TaFe5Pt6 in Cmmm was studied in r²SCAN + spin-orbit coupling, where its orbital moment μ_L of Ta for spins parallel to the a axis equals -0.044 μB.